DFT results

BaCu3 (space group R-3m), on the lattice of BaPt3 by DFT-r2SCAN -> near-Fermi-level density of states (DOS, window half-width ≈ 0.2 eV) 0.445 states/eV per atom, intraband plasma frequency ωp (isotropic average) 4.389 eV, intraband plasma frequency ωp (E ∥ ab) 5.027 eV, c-axis Drude plasma frequency 2.689 eV, directionally averaged resistivity–mean free path product 17.58 10⁻¹⁶ Ω m², basal-plane ρλ 13.99 10⁻¹⁶ Ω m²
Ga2AlPSb2 (space group P3m1), +2% biaxial strain in the (10-10) plane, other dimensions held by WC -> near-Fermi-level density of states (DOS, window half-width ≈ 0.2 eV) 0.046 states/eV per atom